Computed values

compound	symmetry	case	method	remark	result
HfSiO4	I41/amd	Si on Hf's site next to a vacancy of O, charge 0, atom: Hf with 7 O at 2.10 to 2.30 Å, 2.2 Å from the defect	r²SCAN	-	ground-state q_Bader(Hf) 2.62 e; defect-induced change in the Bader charge on hafnium -0.12 e
Mo(CO)6 on fluorinated wurtzite ZnO(10-10), surface F density 11.9 × 10¹⁴ cm⁻²	-	intact molecule, surface coverage 0.75 nm^-2	r²SCAN+rVV10	the surface is metastable, as it has a lower form	energy cost of deforming the surface to its adsorbed geometry 0.08 eV; adsorbate distortion energy 0.02 eV; interaction energy of adsorbate and substrate frozen in their adsorbed geometries -0.85 eV; E_ads,nl (nonlocal dispersion part of the adsorption energy) -0.49 eV
monoclinic gallia	-	Mg on the Ga site adjacent to Mg on the Ga site (MgGa–MgGa), charge +1, spin 3/2, on the Ga site with 6 O at a mean 2.00 Å and the Ga site with 6 O at a mean 2.00 Å, about C1 symmetry, nucleus: O with 2 Ga at 1.91 to 2.12 Å and 1 Mg at 2.15 Å, with the most spin	r²SCAN on HSE06 geometries	in a test radical the isotropic part was over 25% off the all-electron value	a_iso(¹⁷O) -31.5 MHz; electron–nuclear dipolar coupling constant T for ¹⁷O (A∥ = A_iso + 2T) -38.3 MHz
hexagonal pentatitanium trisilicide (Ti5Si3)	P63/mcm, hexagonal	H_i diffusion, tunneling neglected, along the fastest direction [001], p(H2) = 1 bar, assuming a dilute solution and no compound formation	PBEsol + harmonic transition-state theory on rescaled r²SCAN geometries and vibrations	not checked against measurements; beyond the dilute limit, so only a formal value	log10 P (permeability in atoms/m/s, T = 100 °C) 23.0; log10 P (permeability in atoms/m/s, T = 400 °C) 21.0; log10 P (permeability in atoms/m/s, T = 800 °C) 20.0
Si at the Σ3(111)[1-10] coherent twin boundary in fcc Al	-	1.21 at/nm² of solute	RPBE	the same calculation in r2SCAN missed its lab check; the solute's site lies off the boundary plane	segregation energy at the most favorable segregation site, referenced to the lowest-energy bulk Al site (negative means segregation is favorable) -0.02 eV
aqueous-phase rupture of the Si–O linkage by the HF/H3O⁺ pair in hafnium silicate modeled as the cluster SiF3-OHf(OH)3	-	3 extra explicit H2O, [preassociated etchant] = 1 M, associative mechanism	PBE0-D3(BJ)/SMD//B3LYP-D4	this method missed its lab check; includes the metal's uptake of water; the metal may hold too few waters; forms with a further bridge, which can be much lower, were left out	relative Gibbs energy of the pre-reactive complex (25 °C, separated reactants as zero) -63.1 kJ mol⁻¹; free energy of the Si–F bond-forming transition state TS1 relative to the isolated reactants at 25 °C -34.2 kJ mol⁻¹; free energy of intermediate 1 (adduct) at 25 °C with respect to the separated reactants -68.6 kJ mol⁻¹; free energy of the second transition state (2 hydrogen transfers) with respect to the isolated reactants at 25 °C -34.5 kJ mol⁻¹; G(INT2, adduct) − G(separated reactants) at 25 °C -46.0 kJ mol⁻¹; relative Gibbs energy of the third transition state (Si-O bond formation, 25 °C, separated reactants = 0) -31.8 kJ mol⁻¹
free-standing (001) slab of polar orthorhombic (Pca21) Hf0.5Zr0.5O2 with 6 cation layers	-	polar axis c, Hf and Zr in alternating planes, 1×2 cell, with 2 OH⁻ on the positive face and 2 H⁺ on the negative face, doped with 1 Be for Hf and 1 O vacancy per 53 Å² cell, dopants in the outermost cation layer at the negative face	PBEsol on r²SCAN+rVV10 geometries	not checked against measurements; includes a lasting rearrangement of the host	doping energy per Be atom, wurtzite BeO source and m-HfO2 sink 0.049 eV per Be
cubic yttrium(III) oxide	Ia-3, cubic	vacancy on the Y sublattice adjacent to N on the O site (VY–NO), charge +1, spin 1/2, on the Y site with 6 O at a mean 2.28 Å, about C1 symmetry, nucleus: O with 4 Y at 2.23 to 2.33 Å, 3.14 Å from the atom with the most spin	r²SCAN on HSE06 geometries	-	¹⁷O quadrupole coupling constant -0.70 MHz; spin density integrated over the atom's Voronoi cell 0.007 electrons
bare Ag(111)	-	ordered monolayer of the carboxylic acid C12H24O2 (R-COOH → RCOO* + ½ H2, R = undecyl), 4.63 molecules per nm², 1 per cell	optB88-vdW on rev-vdW-DF2 geometries	not checked against measurements; noisy by about 0.05 eV	substrate work function before coating 4.80 eV
F/Si0.5Ge0.5(100)-(2×1) at a coverage of one F on each dimer atom	-	etch step (*Ge)(*Si)SiF2 + F2(g) → (*Ge)SiF3 + *SiF (F2 breaking the Si-Si back bond; once the site has reacted with 1 F2), Si centre, initial d(Si–F) = 1.59, 1.59 Å, d(Si–Si) = 2.34 Å, d(Si–Ge) = 2.38 Å, breaking the bond initially 2.34 Å long, 1.22 nm² cell	r²SCAN+rVV10	one random arrangement of the alloy	shorter formed Si–F bond length, final state 1.61 angstrom; product Si-F bond length, longer of two newly formed bonds 1.64 angstrom
amorphous In-Ga oxide (In:Ga = 1:5)	-	O atom (bonded to 1 In and 2 Ga; 2.73 Å from the defect) at interstitial H (charge -1; as H on metal; nearest metals Ga at 1.6 Å, In at 2.0 Å, In at 3.3 Å, Ga at 3.4 Å and Ga at 3.5 Å)	r²SCAN	such values missed their lab check; a learned potential made the glass; usually not the lowest form at this charge; the sign means little, as η is near 1	NQCC C_Q for ¹⁷O 4.79 MHz; electric field gradient asymmetry parameter 0.92
reaction of AlH(CH3)2 with PH3 to form Al(CH3)2(PH2) and H2 in the gas phase	-	-	transition-state theory with Eckart tunneling on PBE0-D3(BJ)//ωB97X-D3(BJ)	the same calculation in ωB97M-V missed its lab check on rates	log10 rate constant (cm3 molecule-1 s-1, 100 °C, high-P limit) -19.4; log10 rate constant (cm3 molecule-1 s-1, 200 °C, high-P limit) -18.2; log10 rate constant (cm3 molecule-1 s-1, 300 °C, high-P limit) -17.4; log10 rate constant (cm3 molecule-1 s-1, 400 °C, high-P limit) -16.7